Calculated properties

DFT-r2SCAN gives KAuSe2 in P4/mbm an elastic constant C33 of 98.66 GPa, an elastic constant C44 of 7.92 GPa, a Poisson's ratio (Hill average) of 0.291, a longitudinal speed of sound in a polycrystal of 2.641 km/s, a transverse speed of sound in a polycrystal of 1.435 km/s and an elastic Debye temperature of 157.1 K.

AM05 gives Cd2SiTe4 in I-42m an elastic constant C33 of 29.30 GPa, an elastic constant C44 of 18.84 GPa, a Poisson's ratio (Hill average) of 0.274, a longitudinal speed of sound in a polycrystal of 2.721 km/s, a transverse speed of sound in a polycrystal of 1.518 km/s and an elastic Debye temperature of 155.2 K.

DFT-r2SCAN gives Sc3PdNi2 in P4/mmm an elastic constant C33 of 166.8 GPa, an elastic constant C44 of 47.40 GPa, a Poisson's ratio (Hill average) of 0.336, a longitudinal speed of sound in a polycrystal of 5.386 km/s, a transverse speed of sound in a polycrystal of 2.679 km/s and an elastic Debye temperature of 352.7 K.

DFT-PBEsol predicts that LiPbTeF in P4/nmm has an elastic constant C33 of 57.00 GPa, an elastic constant C44 of 23.52 GPa, a Poisson's ratio (Hill average) of 0.303, a longitudinal speed of sound in a polycrystal of 3.268 km/s, a transverse speed of sound in a polycrystal of 1.737 km/s and an elastic Debye temperature of 208.2 K.

DFT-PBEsol gives Zr6SnBi2 in P-62m an elastic constant C33 of 149.9 GPa, an elastic constant C44 of 50.80 GPa, a Poisson's ratio (Hill average) of 0.327, a longitudinal speed of sound in a polycrystal of 4.419 km/s, a transverse speed of sound in a polycrystal of 2.242 km/s and an elastic Debye temperature of 263.1 K.

r2SCAN+rVV10 predicts that TiZrS2Se2 in P-3m1 has an elastic constant C33 of 40.25 GPa, an elastic constant C44 of 12.13 GPa and a Poisson's ratio (Hill average) of 0.219.

DFT-HSE06 predicts that Ba2SrAlO in P4/mmm has an elastic constant C33 of 65.95 GPa, an elastic constant C44 of 27.38 GPa, a Poisson's ratio (Hill average) of 0.241, a longitudinal speed of sound in a polycrystal of 3.846 km/s, a transverse speed of sound in a polycrystal of 2.247 km/s and an elastic Debye temperature of 235.8 K.

DFT-PBEsol gives Ti2CoPtSi2 in R3m (on the lattice of Ti2CoNiSi2) an elastic constant C33 of 313.0 GPa, an elastic constant C44 of 46.02 GPa, a Poisson's ratio (Hill average) of 0.403, a longitudinal speed of sound in a polycrystal of 6.111 km/s, a transverse speed of sound in a polycrystal of 2.459 km/s and an elastic Debye temperature of 341.6 K.

DFT-PBEsol gives MgSc2GeO6 in R3 an elastic constant C33 of 234.5 GPa, an elastic constant C44 of 85.26 GPa, a Poisson's ratio (Hill average) of 0.285, a longitudinal speed of sound in a polycrystal of 7.960 km/s, a transverse speed of sound in a polycrystal of 4.368 km/s and an elastic Debye temperature of 660.2 K.

DFT-r2SCAN gives Ba2CaSe2F2 in P-4m2 an elastic constant C33 of 67.59 GPa, an elastic constant C44 of 20.79 GPa, a Poisson's ratio (Hill average) of 0.309, a longitudinal speed of sound in a polycrystal of 3.960 km/s, a transverse speed of sound in a polycrystal of 2.080 km/s and an elastic Debye temperature of 231.1 K.

DFT-PBEsol predicts that Ti6CuP2 in P-62m has an elastic constant C33 of 227.9 GPa, an elastic constant C44 of 104.5 GPa, a Poisson's ratio (Hill average) of 0.259, a longitudinal speed of sound in a polycrystal of 7.330 km/s, a transverse speed of sound in a polycrystal of 4.183 km/s and an elastic Debye temperature of 566.6 K.

DFT-r2SCAN gives CaAgGa3 in I-4m2 an elastic constant C33 of 117.2 GPa, an elastic constant C44 of 29.64 GPa, a Poisson's ratio (Hill average) of 0.310, a longitudinal speed of sound in a polycrystal of 4.192 km/s, a transverse speed of sound in a polycrystal of 2.198 km/s and an elastic Debye temperature of 270.2 K.

DFT-r2SCAN predicts that NaAlS2 in P-3m1 has an elastic constant C33 of 123.7 GPa, an elastic constant C44 of 31.13 GPa, a Poisson's ratio (Hill average) of 0.238, a longitudinal speed of sound in a polycrystal of 6.792 km/s, a transverse speed of sound in a polycrystal of 3.984 km/s and an elastic Debye temperature of 501.6 K.

DFT-r2SCAN gives Nb8Tl in I4/mmm an elastic constant C33 of 246.2 GPa, an elastic constant C44 of 49.08 GPa and a Poisson's ratio (Hill average) of 0.401.

DFT-r2SCAN predicts that Os4IrCoSi2 in P-4m2 has an elastic constant C33 of 489.3 GPa, an elastic constant C44 of 143.6 GPa, a Poisson's ratio (Hill average) of 0.358, a longitudinal speed of sound in a polycrystal of 5.305 km/s, a transverse speed of sound in a polycrystal of 2.494 km/s and an elastic Debye temperature of 354.4 K.

SOGGA gives Pb2LaTaO6 in R-3 an elastic constant C33 of 138.9 GPa, an elastic constant C44 of 48.94 GPa, a Poisson's ratio (Hill average) of 0.328, a longitudinal speed of sound in a polycrystal of 4.214 km/s, a transverse speed of sound in a polycrystal of 2.131 km/s and an elastic Debye temperature of 287.2 K.